First-principles data

Formula, Symmetry, Case, Functional, Remark, Ionization energy [eV]
(100)-oriented Cl4IRb5 surface, C2/m, 13.6 Å film, HSE12s, -, 5.03
(010)-oriented MgTe4Y2 surface, C2/m, 6.4 Å film, SCAN+rVV10, -, 5.32
Ag2BrI, P63mc, "sheet, 3 layers", r²SCAN+D3(BJ), doubtful, 6.34
(010)-oriented Ag2HgS3SnTe surface, Cm, 16.3 Å film, DFT (r2SCAN), -, 6.08
AsP, C2/m, "nanosheet, 3 layers", r²SCAN+D3(BJ), -, 5.27
(110)-oriented Pb3Se4Sn surface, P4/mmm, 12.1 Å film, DFT (r2SCAN), -, 4.40
MoSeTe, -, nanosheet, DFT (r2SCAN), -, 5.20
MnO8Pt3, R-3m, "nanosheet, 1 layer", optB88-vdW, not the ground state, 7.21
PtS6SnTi, R3, "nanosheet, 2 layers", DFT-LDA, "doubtful: the cells may differ in a second way, such as a distortion that only some of them made, so their differences needn't come from the stated change", 6.70
BiCuO3, -, "(001) surface slab, about 13 Å thick (on the ordered crystal's own axes)", DFT (r2SCAN), -, 5.60
Na2HgF4, C2/m, "(001) surface, 5.1 Å film", DFT (r2SCAN), -, 6.92
(11-20)-oriented BaLiP surface, P-6m2, 13.1 Å film, hybrid DFT (HSE06), -, 2.99
(110)-oriented cubic elpasolite Cl6Cs2InK surface, -, 11.5 Å film, DFT (r2SCAN), -, 6.92
(100)-oriented IKO3 surface, P21/m, 8.3 Å film, SCAN, -, 6.57
MgPSe3, -, "Bi substituting for Se in a sheet, 1 in 24", hybrid DFT (HSE06), doubtful, 5.84
(100)-oriented HgSnTe4Tl2 surface, I-42m, 16.8 Å film, WC, -, 5.18
H2INa, P21/m, "nanosheet, 3 layers", HSE06+D3, -, 6.62
(11-20)-oriented HgSeTeZn surface, P3m1, 10.7 Å film, hybrid DFT (HSE06), -, 5.57
Cd4S3Te, Cm, "(010) surface, 10.6 Å film", DFT (PBEsol), -, 5.72
(010)-oriented Br4I2Rb2Ti surface, C2/m, 7.5 Å film, N12-SX, -, 6.68
(100)-oriented Au3O2Rb5 surface, Pbam, 14.6 Å film, HISS, -, 3.79
(110)-oriented Cs2F6Pt surface, Fm-3m, 12.7 Å film, PBE0@PBE, -, 8.49
FeSeS, P21/c, "(010) surface, 13.8 Å film", hybrid DFT (HSE06), "doubtful: the k-points may have missed a band edge, or a crossing of bands", 5.57
(100)-oriented GeSe5Sn4 surface, I4, 13.9 Å film, hybrid DFT (HSE06), -, 4.40
(110)-oriented As5LaY4 surface, C2/m, 7.8 Å film, DFT (r2SCAN), -, 4.12
(001)-oriented GeO4Sn surface, C2/m, 7.4 Å film, r²SCAN+D3(BJ), -, 8.58
(111)-oriented vacancy-ordered double perovskite Cl6Cs2Te surface, -, 18.1 Å film, DFT (PBEsol), -, 6.02
(110)-oriented As4CaIn2Sr2 surface, C2/m, 8.1 Å film, HISS, -, 4.60
AlCuTe2, -, "point defect Va_Te (q = 0) (site 1 of 2) in a sheet, 36-atom cell", DFT (r2SCAN), -, 4.83
InGaTe2, -, sheet, DFT-LDA, doubtful, 5.33
Br2FY, Immm, "nanosheet, 3 layers", rev-vdW-DF2, -, 7.57
(110)-oriented AuRbS2Se surface, C2/c, 10.9 Å film, WC, -, 5.19